| Compound | System | Method | Remark | Result |
|---|---|---|---|---|
| polar orthorhombic (Pca21) Hf0.25Zr0.75O2 with La on 6.25% of the cation sites and compensating vacancies on 1.56% of the O sites | zero external stress, random alloy modelled by one Zr23Hf7La2O63 SQS | r²SCAN+rVV10 | - | mean Bader charge of La 2.14 e; mean Bader charge of Zr 2.68 e; mean Bader charge of Hf 2.72 e; mean Bader charge of O -1.35 e |
| polar orthorhombic (Pca21) ZrO2 with La on 12.5% of the cation sites and compensating vacancies on 3.12% of the O sites | clamped to the polar phase's (001) plane at -2% biaxial strain, in its own lowest orientation, one quasi-random Zr28La4O62 cell | r²SCAN+rVV10 | the best-oriented polar phase is strongly distorted | mean Bader charge of La 2.15 e; mean Bader charge of Zr 2.68 e; mean Bader charge of O -1.35 e |
| antipolar Pbca HfO2 co-doped with 3.12% La on the cation sublattice and 1.56% H on the anion sublattice | zero external stress, random alloy modelled by one Hf31LaO63H SQS | r²SCAN+rVV10 | - | mean Bader charge of La 2.12 e; mean Bader charge of Hf 2.73 e; mean Bader charge of O -1.36 e; mean Bader charge of H -0.63 e |
| polar orthorhombic (Pca21) HfO2 with La on 12.5% of the cation sites and compensating vacancies on 3.12% of the O sites | coherent with the (001) plane of the polar phase at +2% biaxial strain, in its own most stable orientation, one SQS supercell (Hf28La4O62) | r²SCAN+rVV10 | - | mean Bader charge of La 2.16 e; mean Bader charge of Hf 2.72 e; mean Bader charge of O -1.37 e |